Computed values

1. non-crystalline InGaZnO4 formed by cooling at 3 kelvin per picosecond, Ga atom (bonded to 4 O at 1.82 to 1.88 Å) (the lower in coupling of 2 such), quenched sample no. 8, free of defects: LAK on r²SCAN geometries (remark: such values missed their lab check; a learned potential made the glass) quadrupole coupling C_Q of ⁷¹Ga -15.2 MHz
2. a-InGaZnO (In:Ga:Zn = 1:1:2), Ga atom (bonded to 4 O; 2.63 Å from the defect) at an O vacancy (charge +2; the missing O was bonded to 1 In, 1 Ga and 2 Zn; nearest metals Zn at 2.4 Å, Zn at 2.4 Å, Ga at 2.6 Å, Zn at 3.3 Å and Ga at 3.4 Å): DFT (r2SCAN) (remark: such values missed their lab check; a learned potential made the glass; includes a lasting rearrangement of the glass) quadrupole coupling C_Q of ⁷¹Ga 27.3 MHz, field-gradient asymmetry η 0.24
3. a-InGaZnO (In:Ga:Zn = 1:4:1), Ga atom (bonded to 4 O; to 5 O without the defect; 3.50 Å from the defect) at interstitial H (charge -1; as H on metal; nearest metals Zn at 1.6 Å, Ga at 1.8 Å, Ga at 2.7 Å, Ga at 3.4 Å and Ga at 3.4 Å): DFT (r2SCAN) (remark: such values missed their lab check; a learned potential made the glass; usually not the lowest form at this charge) quadrupole coupling C_Q of ⁷¹Ga -14.9 MHz, field-gradient asymmetry η 0.52
4. amorphous Ga-Zn-O with Ga:Zn = 2:1, Ga atom (neighbours O at 1.81, 1.84 and 1.92 Å; H at 1.57 Å; nearest metal Zn at 2.94 Å; 1.57 Å from the defect) at an O vacancy holding one H (charge -1; as H on metal; the missing O was bonded to 2 Ga and 1 Zn; nearest metals Ga at 1.4 Å, Zn at 1.5 Å, Ga at 2.1 Å, Zn at 3.1 Å and Ga at 3.3 Å): HSE06 on r²SCAN geometries (remark: such values missed their lab check; a learned potential made the glass; metals trap two of the electrons, and in HSE06 such forms are almost never as stable as charge +1) quadrupole coupling C_Q of ⁷¹Ga -23.5 MHz, field-gradient asymmetry η 0.68
5. amorphous In-Ga-O with In:Ga = 1:5, Ga atom (bonded to 5 O; 3.95 Å from the defect) at interstitial H (charge -1; as a hydroxyl; nearest metals Ga at 2.6 Å, Ga at 2.6 Å, Ga at 2.7 Å, Ga at 2.8 Å and Ga at 2.8 Å): DFT (r2SCAN) (remark: such values missed their lab check; a learned potential made the glass; metals trap two of the electrons, and in HSE06 such forms are almost never as stable as charge +1; includes a lasting rearrangement of the glass) quadrupole coupling C_Q of ⁷¹Ga -22.9 MHz, field-gradient asymmetry η 0.22
6. a-InGaZnO (In:Ga:Zn = 1:3:2), Ga atom (bonded to 5 O at 1.87 to 2.06 Å), quenched sample no. 3, free of defects: r²SCAN with semicore states (remark: such values missed their lab check; a learned potential made the glass) quadrupole coupling C_Q of ⁷¹Ga -16.2 MHz
7. glassy Ga2O3, Ga atom (neighbours O at 1.89, 1.89, 1.98 and 2.09 Å; H at 1.60 Å; nearest metal Ga at 2.85 Å; 1.6 Å from the defect) at an O vacancy holding one H (charge -1; as H on metal; the missing O was bonded to 3 Ga; nearest metals Ga at 1.7 Å, Ga at 1.8 Å, Ga at 2.5 Å, Ga at 3.0 Å and Ga at 3.7 Å): DFT (r2SCAN) (remark: such values missed their lab check; a learned potential made the glass; metals trap two of the electrons, and in HSE06 such forms are almost never as stable as charge +1) quadrupole coupling C_Q of ⁷¹Ga -16.0 MHz, field-gradient asymmetry η 0.69
8. amorphous In-Ga-O with In:Ga = 1:1, Ga atom (bonded to 4 O; 2.99 Å from the defect) at an O vacancy holding one H (charge +1; as H on metal; the missing O was bonded to 1 In and 2 Ga; nearest metals Ga at 1.8 Å, In at 2.0 Å, Ga at 2.7 Å, Ga at 3.0 Å and In at 3.2 Å): DFT (r2SCAN) (remark: such values missed their lab check; a learned potential made the glass) quadrupole coupling C_Q of ⁷¹Ga 9.8 MHz, field-gradient asymmetry η 0.70